DFT results

Crystal  Symmetry  System  Method  Calculated E_gap [eV]
NiCu  C2/m  (110) surface, 7.1 Å film  WC  0.00